Simulation summary

[r²SCAN] infinite-layer SrCuO2: V/N = 13.2 Å^3/atom
[GGA-PBE] orthorhombic CaC2O4Cl2 (#43): V/N = 22.2 Å^3/atom
[r2SCAN+rVV10] orthorhombic Ta5NbS4 (#39): V/N = 18.2 Å^3/atom
[HSE] trigonal Cs3NaW2O8 (#164): V/N = 21.3 Å^3/atom
[r2SCAN+rVV10] trigonal BaGe2Te2 (#164): V/N = 35.8 Å^3/atom
[GGA-PBE] tetragonal Rh2VGe (#139): V/N = 13.9 Å^3/atom
[r²SCAN] tetragonal LiCuMoO4 (#82): V/N = 13.4 Å^3/atom
[r2SCAN+rVV10] tetragonal Ba3Mn2O5Br (#123): V/N = 17.8 Å^3/atom
[r2SCAN+rVV10] SrIn2As2 (P63/mmc): V/N = 28.1 Å^3/atom
[r²SCAN] Cr2SiO6 (P42/mnm): V/N = 8.8 Å^3/atom
[r²SCAN] cubic La3MnO (#221): V/N = 26.1 Å^3/atom
[r2SCAN+rVV10] orthorhombic BiCuSe2 (#62): V/N = 24.6 Å^3/atom